Formula & System & Method & Remark & TS energy shift, covered minus clean surface, gas-referenced [eV] \\
\hline
reaction Ru(EtCp)(dmpd)* → Ru(dmpd)* + (EtCp)* on Ru(10-15) precovered with 1.2 (EtCp) per nm² & 1.69 nm² cell, dmpd: 2,4-dimethylpentadienyl & r2SCAN+rVV10//rev-vdW-DF2 & the same calculation in rev-vdW-DF2 missed its lab check on clean surfaces' barriers; the barrier may be far too high, as the path may not begin at the reactant's lowest pose; the saddle is mainly another motion than the bond's breaking; the clean surface's value is doubtful; it binds differently on the clean surface & 1.58 \\